Simulation summary

one adsorbed Zn atom on an Ir(111) substrate / r2SCAN+rVV10 / closest Ir separation at the diffusion saddle point (lowest-barrier hop): 2.45 Å / adatom height at the transition state of the easiest hop, relative to the clean surface's outermost atom: 2.01 Å / Bader charge at the transition state of the lowest-barrier hop: 0.45 e / magnitude of the adatom's Hirshfeld spin moment at the transition state of the lowest-barrier hop: 0.00 Bohr magnetons
wurtzite GaN with Mg on 8.33% of the cation sites and Si on 8.33% of the cation sites, (0001) film at 0% biaxial strain, one quasi-random Ga40Mg4Si4N48 cell, lowest unconstrained path found for polarization reversal in 48 formula units / DFT-LDA (remark: not checked against measurements) / ferroelectric switching barrier: 107.8 meV per formula unit
α-cristobalite SiO2(101) with 4.9 F atoms per nm², ligand transfer F* + SiBr(CH3)3 → Br* + SiF(CH3)3, which hands Br to a top Si atom (originally bonded to 3 O and 1 F), 1.63 nm² cell / rev-vdW-DF2//r2SCAN+rVV10 (remark: not checked against measurements) / E_ads of the reactant prior to reaction (more negative = stronger binding): -0.37 eV / E_rxn, isolated reactants to isolated products: 0.16 eV / reaction energy to the adsorbed products, referenced to the separated reactants, excluding desorption: -0.11 eV / ΔE_des of the gaseous product: 0.27 eV
niobium subnitride (P-31m), sodium diffusing by the vacancy mechanism, on Nb's site, paired with a vacancy of Nb / RPBE on r2SCAN geometries (remark: not checked against measurements; activation energies built on it missed their lab check) / migration energy in the (001) plane: 3.51 eV / upper bound on the barrier to 3D long-range migration, E_m: 3.77 eV / maximum saddle-point energy of the dopant-moving jumps, with the lowest dopant–vacancy pair as zero: 1.37 eV
monoclinic HfO2 (P21/c), Ba on Hf's site next to Ti on Hf's site, charge -3, spin 1/2, about C1 symmetry, nucleus: O with 1 Ti at 1.83 Å, 1 Hf at 2.03 Å and 1 Ba at 2.40 Å, 1.83 Å from the atom with the most spin / HSE / smallest-magnitude principal value of the ¹⁷O hyperfine tensor: 3.70 MHz / ¹⁷O principal hyperfine coupling constant (middle by magnitude): 6.16 MHz / principal component of A(¹⁷O) with the largest absolute value: 7.14 MHz / core-polarisation term of the isotropic ¹⁷O HFCC: -3.17 MHz
AlN(10-10) (bare), band of the Si-N stretch of N bonded to three Al and Si (mixed with the symmetric Al-N stretch of N bonded to three Al and Si; skeletal bend at Al bonded to four N; one mode per cell) at the reacting site after the step SiMe3(NMe2) → SiMe3* + NMe2*, 0.9 nm² cell / GGA-PBEsol (remark: not checked against measurements; the product may have lower forms; rough, from few k-points) / IR band intensity per simulation cell (sum over both field directions parallel to the surface): 2.9 km/mol
gaseous Mo(vtms)(CO)3, name: tricarbonyl(vinyltrimethylsilane)molybdenum / ωB97M-V//ωB97X-D3(BJ) (remark: not checked against measurements) / adiabatic electron affinity (anion optimises to a rearranged structure): 1.24 eV
ordered Ga0.875Al0.125As (F-43m), Se_As, an ordered alloy, on the 16e site with 1 Al + 3 Ga neighbours at a mean 2.45 Å / r2SCAN with HSE06 band edges (remark: a further charge may be stable; this method missed its lab check) / maximum stable charge state: 1 e / minimum stable charge state: 0.00 e
F-covered Rh(111) at a coverage of 12.1 F atoms/nm², starting from the clean surface, 0.75 nm² cell / r2SCAN+rVV10 (remark: a rebuilt layer, which a real surface needn't reach; r2SCAN+rVV10's magnetism here may be an artefact) / ⟨q_Bader⟩ before modification, surface Rh sites taking up 1 added F: -0.05 e / mean atoms-in-molecules (AIM) Bader charge after the modification for surface Rh having 1 added F in its coordination shell: 0.29 e / mean d(Rh–Rh) of intact back bonds, pre-modification, surface Rh receiving 1 added F: 2.668 Å / d_bb(Rh–Rh), mean over intact back bonds, after modification, surface Rh bonded to 1 added F: 2.654 Å
Al(C2H5)3 on the Al/Rh-terminated (110) surface of RhAl at an initial F coverage of 9.9 atoms nm⁻², 1.01 nm² cell / rev-vdW-DF2 (remark: this method missed its lab check on clean surfaces; the surface itself rearranges; the layer rearranges into a lower form than its reference; it may split as it lands; the layer has a lower arrangement that the search missed; the search may have missed a lower arrangement of the layer; may include a further rebuilding of the surface) / chemisorption or physisorption energy (negative if bound): -2.24 eV
amorphous In-Zn-O with In:Zn = 1:5, Zn atom (bonded to 4 O at 1.95 to 2.07 Å), defect-free, quenched sample 5 / HSE06 on r2SCAN geometries (remark: such values missed their lab check; a learned potential made the glass) / C_Q (e²qQ/h) of ⁶⁷Zn: 25.9 MHz
reaction Al(iPr-amd)(CH3)* → Al(CH3)* + iPr-amd* on Co(0001), iPr-amd: N,N'-diisopropylacetamidinate / harmonic transition-state theory on optB88-vdW//rev-vdW-DF2 (remark: the same calculation in rev-vdW-DF2 missed its lab check on barriers) / lg(k_fwd/s⁻¹) at 200 °C: 6.4 / lg(k_fwd/s⁻¹) at 300 °C: 7.4 / lg(k_fwd/s⁻¹) at 400 °C: 8.1 / log10 of the reverse reaction rate per site in s⁻¹ at unit coverages and 300 °C: 9.2
threefold-coordinated As with a dangling bond (bonded to one Al, one Ga and one In) near the interface of Al2O3 on As-terminated (001) In0.5Ga0.5As, 1.1 Å into the In0.5Ga0.5As from interface 1, the upper As-terminated (001) face of In0.5Ga0.5As against Al2O3, total charge 0, reaction: As-H + H′2 → As-H′ + HH′ / r²SCAN (remark: one path at one site in one model; an end point may not be fully relaxed; more than one step, with one saddle converged; the path dips below its end; not checked against measurements) / reverse energy barrier: 0.72 eV
cubic yttrium sesquioxide (Ia-3), (Hf_Y + Ca_Y) complex, charge -1, spin 1/2, on the Y site with 6 O at a mean 2.28 Å and the Y site with 6 O at a mean 2.28 Å, about C1 symmetry, nucleus: Y with 6 O at 2.27 to 2.35 Å, with the most spin / DD-PBE0 on HSE06 geometries / local spin population from Voronoi analysis: 0.174 electrons
Mo(N(CH3)2)4(NH2)* → Mo(N(CH3)2)4* + NH2* over Mo/N-terminated β-Mo2N(001) / optB88-vdW//rev-vdW-DF2 (remark: this method puts whole depositions too far uphill) / reaction energy with each species adsorbed separately: 0.11 eV
ordered Hf0.5Zr0.5O2 (Pc), (Sc_Hf + C_O) complex, polar orthorhombic phase, Hf and Zr in alternate (001) planes, charge 0, spin 1/2, on the O site with 2 Hf and 1 Zr at a mean 2.11 Å, about C1 symmetry, nucleus: Hf with 6 O at 2.09 to 2.39 Å and 1 C at 2.23 Å, 2.23 Å from the atom with the most spin / PBEsol on HSE06 geometries (remark: this charge is never the stable one) / local spin population from Voronoi analysis: 0.081 electrons
hydroxylated alpha-Al2O3(1-102), 4.1 terminal OH nm⁻² and 4.1 bridging OH nm⁻², ordered monolayer of the silanetriol C12H28O3Si (O-H* + R-Si(OH)3 → O-Si(OH)2R* + H2O, R = dodecyl), 4.11 molecules per nm², 1 per cell / r2SCAN+rVV10 on rev-vdW-DF2 geometries (remark: not checked against measurements; the silanes aren't cross-linked; protons moved, so the layer isn't quite the equation's product) / per-molecule reaction energy ΔE_r (from the uncoated surface and gaseous reactant, ΔE_r < 0 favorable): -2.86 eV
amorphous In-Zn oxide (In:Zn = 1:2), O atom (of those within 4 Å) whose 1s level changes most at an O vacancy (charge +2) / r2SCAN with a full core hole (remark: such values missed their lab check; a learned potential made the glass; some sites aren't minima in HSE06; some sites include a lasting rearrangement of the glass) / site-averaged O K-edge XANES onset energy (31 sites, 0.25 Mb cross-section criterion, 1 eV broadening, energy scale aligned with the measured ZnO peak): 531.48 eV / O K-edge onset (σ = 0.25 Mb, 1 eV broadening, calibrated to expt. ZnO peak, min. of 31 sites): 530.34 eV / photon energy at which the O K-edge absorption cross-section rises to 0.25 Mb (highest of 31 sites, 1 eV broadening, calibrated on the experimental ZnO peak): 532.23 eV / SD (1σ) of the O K-edge XANES onset energy over 31 sites: 0.39 eV / O K-edge absorption onset averaged over the 3 sites bonded to 2 In and 1 Zn (0.25 Mb threshold, 1 eV broadening, calibrated to the measured ZnO peak): 531.24 eV / O K-edge absorption onset averaged over the 8 sites bonded to 2 In and 2 Zn (0.25 Mb threshold, 1 eV broadening, calibrated to the measured ZnO peak): 531.57 eV
amorphous Ga-Zn oxide (Ga:Zn = 2:1), O atom (bonded to 2 Ga and 2 Zn; 2.74 Å from the defect) at interstitial H (charge +1; as a hydroxyl; nearest metals Ga at 2.5 Å, Ga at 2.6 Å, Ga at 2.7 Å, Zn at 2.9 Å and Ga at 2.9 Å) / LAK on r2SCAN geometries (remark: such values missed their lab check; a learned potential made the glass; includes a lasting rearrangement of the glass) / ¹⁷O quadrupolar coupling constant C_Q: -4.27 MHz
amorphous phase of In-Ga-Zn-O with 2:1:3 cation stoichiometry, O atom (bonded to 2 In and 2 Zn; 3.37 Å from the defect) at an O vacancy holding two H (charge 0; as two H on metals; the missing O was bonded to 4 In; nearest metals In at 2.2 Å, In at 2.3 Å, In at 2.4 Å, In at 2.8 Å and Zn at 3.0 Å) / r²SCAN (remark: such values missed their lab check; a learned potential made the glass; the sign means little, as η is near 1) / ¹⁷O quadrupolar coupling constant C_Q: -1.59 MHz / electric field gradient asymmetry parameter: 0.95
C (Fd-3m), Sc on C's site, charge 0, spin 1/2, about Cs symmetry, nucleus: Sc with 12 C at 1.86 to 2.64 Å, part of the defect, 1.86 Å from the atom with the most spin / r2SCAN on HSE06 geometries / local spin population from Voronoi analysis: 0.127 electrons
first transition state for cleavage of the Si–O bond in the SiO2 cluster model Si(OH)F2-OSiH3 by OH⁻ in aqueous solution, 1 further explicit water, etchant at 1 mol/L, associative path; at this point: Si-O forms and 2 H transfers / B3LYP-D4/C-PCM / Si–O distance to the leaving group: 1.645 Å / imaginary frequency magnitude: 539 cm^-1 / Si-O distance (forming bond): 2.159 Å / bond angle between the attacking and departing groups: 83 degrees
bare Ru(0001), reaction TiCl4 → TiCl3* + Cl* (dissociative adsorption), 1.01 nm² cell / RPBE//r2SCAN+rVV10 (remark: r2SCAN+rVV10 missed its lab check on barriers; a higher saddle may lie on the way; other bonds change too; the saddle covers only a later part of the step; the saddle covers only part of the step) / barrier for the reverse reaction: 0.22 eV
TiAlN2 (I41/amd), interstitial sulfur (S_i) diffusion, at rest S takes a site of N and pushes that atom out, in the fastest direction, within the (001) plane / RPBE + harmonic transition-state theory on rescaled r2SCAN geometries and vibrations (remark: not checked against measurements; the small cell strains the interstitial, raising its energy; the small cell strains the saddle, raising its energy; one saddle of the network is mostly a move of host atoms, with an assumed prefactor; a lower path may have been missed; most of the impurity would be trapped at vacancies, so a measured diffusivity would be lower) / log₁₀[D(100 °C)/(m² s⁻¹)]: -50.2 / log₁₀[D(400 °C)/(m² s⁻¹)]: -31.0 / log₁₀[D(800 °C)/(m² s⁻¹)]: -22.0 / diffusion activation energy Q (from the slope of the Arrhenius plot at 400 °C): 3.21 eV / log₁₀ of the diffusivity prefactor in m²/s at 400 °C: -7.0